{"compound": "Cs2NaTiCl6", "space_group": "Fm-3m", "method": "r2SCAN", "volume per atom [Å^3/atom]": 28.2}
{"compound": "Ga2SSeTe", "space_group": "Cc", "system": "(010) surface, 10.3 Å film", "method": "r2SCAN", "average distance from each atom to its closest neighbor [Å]": 2.342, "film thickness measured between the outermost atomic centers [Å]": 9.204, "minimum distance between any two atoms [Å]": 2.085}
{"compound": "monoclinic Au1 Ba4 Pd1", "space_group": "C2/c, No. 15", "method": "HSE06", "DOS within ~0.4 eV of EF [states/eV per atom]": 0.693}
{"compound": "(11-20) hexagonal C1 Sc1 Se1 Y1 surface", "space_group": "P63mc, No. 186", "system": "7.2 Å film", "method": "r2SCAN", "surface energy γ [J m-2]": 1.30}
{"compound": "monoclinic Co2 Ge2 Nb1 V1", "space_group": "Pm, No. 6", "system": "neutral vanadium-on-Nb antisite (site 4 of 4), 48-atom cell, from the pure elements", "method": "HSE06", "E_form [eV]": 0.52}
{"compound": "Pt9CuSn2", "space_group": "P4/mmm", "system": "Ir substituting for Pt (site 4 of 4), 1 in 18", "method": "HSEsol", "DOS within ~0.4 eV of EF [states/eV per atom]": 0.508}
{"compound": "Ca2 O4 V1", "system": "(010) slab, about 14 Å thick (on the ordered crystal's own axes)", "method": "r2SCAN", "total magnetic moment per atom [μB per atom]": 0.14}
{"compound": "rhombohedral As2 Ge1 Te4", "space_group": "R-3m, No. 166", "system": "Cl on the Ge site, 1 in 4", "method": "rVV10", "calculated max. energy gap near EF [eV]": 0.262, "calculated energy separation between the highest filled and lowest empty states [eV]": 0.000}
{"compound": "(110) tetragonal Ga1 Mn2 Mo1 surface", "space_group": "P4/mmm, No. 123", "system": "4.2 Å film", "method": "PBEsol+DMFT", "highest long-lived on-site d-electron moment in the paramagnetic (PM) phase [μ_B]": 3.104, "largest instantaneous d-shell moment m_inst [μ_B]": 3.417}
{"compound": "tetragonal Bi1 In9 Mg2", "space_group": "P4/mmm, No. 123", "system": "Cd on the Mg site, 1 in 4", "method": "mBEEF", "remark": "doubtful: it includes the strain energy of another functional's geometry", "substitution energy [eV]": 0.45}
{"compound": "ScInSnF6", "space_group": "P3", "system": "sheet, 1 layer", "method": "r2SCAN+rVV10", "remark": "doubtful", "ΔHf [eV/atom]": -3.01}
{"compound": "(11-20) rhombohedral Co1 Pd1 Pt2 surface", "space_group": "R-3m, No. 166", "system": "5.4 Å film", "method": "r2SCAN", "DOS within ~0.2 eV of EF [states/eV per atom]": 0.984, "spin polarisation near the Fermi level [%]": -50.33, "largest local spin magnetic moment μ_spin [μ_B]": 2.284}
{"compound": "WCo8", "space_group": "I4/mmm", "system": "(001) surface, 7.0 Å film", "method": "HSEsol", "DOS within ~0.2 eV of EF [states/eV per atom]": 0.249, "spin polarisation near the Fermi level [%]": 29.60, "largest local spin magnetic moment μ_spin [μ_B]": 2.100}
{"compound": "(001) rock salt UAs surface", "system": "14.2 Å film", "method": "PBEsol", "average distance from each atom to its closest neighbor [Å]": 2.801, "film thickness measured between the outermost atomic centers [Å]": 11.71, "minimum distance between any two atoms [Å]": 2.742}
{"compound": "(110) tetragonal Ni2 V1 Zn1 surface", "space_group": "P4/mmm, No. 123", "system": "5.4 Å film", "method": "PBEsol", "DOS within ~0.2 eV of EF [states/eV per atom]": 0.819}
{"compound": "(110) tetragonal In4 Sc5 Zr1 surface", "space_group": "P4/mmm, No. 123", "system": "7.0 Å film", "method": "PBEsol", "work function Φ [eV]": 3.85}
{"compound": "triclinic Se10 Sn3 Ta2", "space_group": "P-1, No. 2", "system": "neutral vacancy on the Ta sublattice, 30-atom cell", "method": "vdW-DF-cx", "DOS within ~0.4 eV of EF [states/eV per atom]": 0.298}
{"compound": "(100) CrB-type ScSi surface", "system": "9.9 Å film", "method": "HSE06", "remark": "doubtful: it includes the strain energy of another functional's geometry", "surface energy γ [J m-2]": 1.98}
{"compound": "In3Al2P2As3", "space_group": "Imm2", "system": "(100) surface, 6.2 Å film", "method": "HSE06", "surface energy γ [J m-2]": 0.73}
{"compound": "(110) orthorhombic Ba1 In4 Zn1 surface", "space_group": "Cmcm, No. 63", "system": "4.5 Å film", "method": "HSE12s", "calculated bandgap [eV]": 0.00}
{"compound": "monoclinic C5 Hf4 Nb1", "space_group": "C2/m, No. 12", "system": "neutral vacancy on the Hf sublattice (site 1 of 2), 30-atom cell", "method": "r2SCAN+SOC", "DOS within ~0.4 eV of EF [states/eV per atom]": 0.313}
{"compound": "MgY3Pd2CuAl2", "space_group": "Amm2", "system": "(110) surface, 5.7 Å film", "method": "HSEsol", "remark": "doubtful: it includes the strain energy of another functional's geometry", "surface energy γ [J m-2]": 1.48}
{"compound": "(110) cubic Ir1 Ru1 Sc2 surface", "space_group": "Fm-3m, No. 225", "system": "6.7 Å film", "method": "HSE06", "calculated bandgap [eV]": 0.00}
{"compound": "SrSc4Zn5", "space_group": "P4/mmm", "method": "BEEF-vdW", "DOS within ~0.2 eV of EF [states/eV per atom]": 0.865}
{"compound": "wurtzite BeO", "space_group": "P63mc", "system": "Zn substituting for Be, 1 in 36", "method": "AM05", "remark": "doubtful: it includes the strain energy of another functional's geometry", "substitution energy [eV]": 3.65}
{"compound": "(110) tetragonal In2 La3 Zn1 surface", "space_group": "P4/mmm, No. 123", "system": "5.3 Å film", "method": "r2SCAN", "remark": "doubtful", "DOS within ~0.2 eV of EF [states/eV per atom]": 0.921}
{"compound": "tetragonal Ge2 La2 N2 Pd1 Pt1", "space_group": "P-4m2, No. 115", "method": "r2SCAN", "calculated bandgap [eV]": 0.00}
{"compound": "(010) orthorhombic As1 Co1 S1 surface", "space_group": "Pca21, No. 29", "system": "16.5 Å film", "method": "r2SCAN", "EA [eV]": 4.73}
{"compound": "(100) monoclinic Ge1 K2 Mg1 S4 surface", "space_group": "C2, No. 5", "system": "10.6 Å film", "method": "r2SCAN+D3(BJ)", "EA [eV]": 3.13}
{"compound": "Mg2Si", "space_group": "P-62m", "method": "mTASK", "calculated bandgap [eV]": 0.00, "observed": "Mg2Si (antifluorite, Fm-3m): band gap 0.77 eV (0 K)"}
{"compound": "tetragonal Ba3 Cu2 O5 S2 Sc2", "space_group": "I4/mmm, No. 139", "system": "neutral vacancy on the O sublattice (site 1 of 2), 28-atom cell, from the pure elements", "method": "r2SCAN+rVV10", "E_form [eV]": 6.87}
{"compound": "(100) orthorhombic Rb1 Sb1 surface", "space_group": "P212121, No. 19", "system": "10.8 Å film", "method": "HISS", "E_vac − E_VBM [eV]": 3.25}